First-principles data

gallium mononitride, nearest-neighbor Mn_Ga–Sc_Ga pair, charge +1, spin 3/2, about Cs symmetry, nucleus: Ga with 4 N at 1.93 to 1.97 Å, 3.19 Å from the atom with the most spin, mean of 2 alike by DD-PBE0 on HSE06 geometries -> ⁶⁹Ga quadrupole coupling constant 13.3 MHz, atomic spin population (Voronoi partitioning) 0.013 electrons
beta-Ga2O3 (C2/m), C on O's site next to Mg on Ga's site, charge +2, spin 1/2, on the O site with 3 Ga at a mean 1.91 Å and the Ga site with 6 O at a mean 2.00 Å, about C1 symmetry, nucleus: Ga with 4 O at 1.79 to 1.95 Å, 2.59 Å from the atom with the most spin by PBEsol on HSE06 geometries -> ⁶⁹Ga quadrupole coupling constant 38.0 MHz, atomic spin population (Voronoi partitioning) 0.022 electrons